[HSE] hexagonal lutetium germanide (Lu5Ge3) [P6_3/mcm, #193], crystal structure from r2SCAN: mean Fermi velocity vF = 3.64 ×10⁵ m/s
[HSE] CsCl-type RuAl, crystal structure from r2SCAN: mean Fermi velocity vF = 8.67 ×10⁵ m/s
[r2SCAN + spin-orbit coupling] orthorhombic lutetium copper silicide (Lu3Cu4Si4) [Immm, #71], r2SCAN-relaxed structure, a < b < c: mean Fermi velocity vF = 6.30 ×10⁵ m/s
[LAK] B2 LuCd, crystal structure from r2SCAN: mean Fermi velocity vF = 6.77 ×10⁵ m/s